Calculated properties

Within r2SCAN+rVV10, NbSiSe in P4/nmm is found to have a nearest-neighbour Si–Si distance of 2.42 Å, a closest Nb–Si contact distance of 2.63 Å and a closest Nb–Se contact distance of 2.71 Å. Li2SrGeS4 in I-42m, no. 121 was studied in r²SCAN, where its abs(CQ) for Sr equals 5.37 MHz, its highest NQR transition frequency for Sr equals 0.894 MHz, its main component Vzz of the EFG tensor at Ge equals 0.52 ×10²¹ V/m², its asymmetry parameter η of the Ge EFG tensor equals 0.00, its abs(CQ) for Ge equals 2.48 MHz and its highest NQR transition frequency for Ge equals 0.413 MHz. MnFeRh6 in P4/mmm, no. 123 was studied in r²SCAN, where its unscreened intraband plasma energy equals 5.16 eV, its lowest unscreened intraband plasma energy over electric-field directions equals 4.85 eV, its lowest volume plasmon energy Ep equals 9.08 eV, its −Re(ε)/Im(ε) at a wavelength of 633 nm equals 0.72, its solar absorptivity of the opaque material equals 23 % and its T_vis of a 10 nm film equals 12 %. Within r²SCAN, Cu2SiTe2Se in Cmc21 is found to have a B0 of 61 GPa. Within r2SCAN+rVV10, RbNaB2Br8 in R-3, no. 148 is found to have an effective mass of electrons of 1.80 m0. Within r2SCAN+rVV10 shifted to the HSE06 gap, PrGdH2Br4 in P-6m2 is found to have a refractive index in the long-wavelength limit of 2.02, an electronic contribution to the dielectric constant of 4.09, a real refractive index (589 nm) of 2.07, a zero-frequency electronic birefringence Δn(0) of 0.077, a Δn at 589 nm of 0.088 and a reciprocal dispersive power of 30. Within r²SCAN, Ni7GaSb2 in I4/mmm is found to have a Ni 3d partial density of states at the Fermi level per eV per Ni atom of 0.59, a Ga 4s partial density of states at the Fermi level per eV per Ga atom of 0.061, a Ga 4p partial density of states at the Fermi level per eV per Ga atom of 0.15, a Sb 5s partial density of states at the Fermi level per eV per Sb atom of 0.023 and a Sb 5p partial density of states at the Fermi level per eV per Sb atom of 0.31. Within r²SCAN, FeCo2Ir in Fm-3m, no. 225 is found to have a plasma frequency of 6.63 eV, an RMS Fermi velocity of 5.01 ×10⁵ m/s, a ρλ of 6.69 ×10⁻¹⁶ Ω m² and a charge-current spin polarization Pj of 21 %.